Formula	Symmetry	Theory	Result
Ca3N4	C2/m	DFT (r2SCAN)	formation enthalpy -0.65 eV/atom
Ba2AlAsSe5	Pnma	r2SCAN+rVV10	Al quadrupolar coupling magnitude 4.71 MHz; position of the highest-frequency peak in the aluminum NQR spectrum 1.27 MHz; main component V_zz of the EFG tensor at As -13.6 ×10²¹ V/m²; As-site field-gradient asymmetry parameter 0.30; As quadrupolar coupling magnitude 102 MHz; position of the highest-frequency peak in the arsenic NQR spectrum 52.0 MHz
Ga2In2Y5	Cmce	DFT (r2SCAN)	width of the energy range where the principal components of Re ε differ in sign 0.00 eV; mean imaginary part of the interband dielectric function from 800 to 2500 nm 36
InCu3Te4	P-4m2	r2SCAN+rVV10	lightness (L*) 54; color coordinate a* -6; color parameter b* 2; chroma in the CIE L*a*b* colour space 7
AuCOCl	Cmcm	r2SCAN+rVV10	energy above the hull (EAH) 147 meV per atom; atomisation energy per atom 4.45 eV/atom; mass per unit volume 5.32 g/cm³; formation energy E_f calculated with spin–orbit coupling (SOC) -0.526 eV/atom
NpAg2Br5	P1	r2SCAN+rVV10 shifted to the HSE06 gap	589 nm refractive index along an indicatrix axis inclined at 50° to a 2.07; n(589 nm) at 18° from c 2.08; n(589 nm) at 26° from the b axis 2.13
Ti10Ge7	P-31m	DFT (r2SCAN)	bulk elastic modulus 139 GPa
C26H30N2NiO4P2S4	P-1	r2SCAN+rVV10 shifted to the HSE06 gap	n(589 nm) at 13° from c 1.75; 589 nm refractive index along an indicatrix axis inclined at 49° to a 1.91; 589 nm refractive index along an indicatrix axis inclined at 41° to a 1.95
SrC6	P6_3/mmc	DFT (r2SCAN)	average QTAIM charge of Sr 1.20 e; average QTAIM charge of C -0.20 e
IrB	P6_3/mmc	DFT (r2SCAN)	optical absorption per unit volume of a small spherical particle in water between 400 and 700 nm 10 μm²/μm³; optical absorption per unit volume of a small spherical particle in water between 700 and 1350 nm 5.6 μm²/μm³
Sr8Fe3N8	C2/m	DFT (r2SCAN)	largest on-site spin moment (sphere-integrated) 2.56 μ_B
Zr2Mn4P3	P-62m	DFT (r2SCAN)	single-crystal elastic constant C11 260 GPa; single-crystal elastic constant C12 65.0 GPa; single-crystal elastic constant C13 117 GPa; single-crystal elastic constant C33 235 GPa; single-crystal elastic constant C44 133 GPa
PuU3Rb4Se8	R-3m	r2SCAN+rVV10	Rb 4p orbital occupancy per atom 6.0; occupied Rb 4p band centre relative to E_F -12.38 eV; U 6d orbital occupancy per atom 2.0; U 5f orbital occupancy per atom 3.1; occupied U 5f band centre relative to E_F -0.52 eV; Pu 6d orbital occupancy per atom 1.9
RhNi3Ge4	Pm	DFT (r2SCAN)	absorptive part of the interband relative permittivity at 0.5 eV 55; absorptive part of the interband relative permittivity at 0.75 eV 23; absorptive part of the interband relative permittivity at 1 eV 22; absorptive part of the interband relative permittivity at 1.25 eV 25; absorptive part of the interband relative permittivity at 1.5 eV 24; absorptive part of the interband relative permittivity at 2 eV 21
CuCaSrBa2	P4/mmm	DFT (r2SCAN)	main component V_zz of the EFG tensor at Cu -3.02 ×10²¹ V/m²; Cu-site field-gradient asymmetry parameter 0.00; Cu quadrupolar coupling magnitude 16.1 MHz; position of the highest-frequency peak in the copper NQR spectrum 8.04 MHz
ZrNb2Si	Cmcm	DFT (r2SCAN)	absorptive part of the interband relative permittivity at 3 eV 17; absorptive part of the interband relative permittivity at 5 eV 11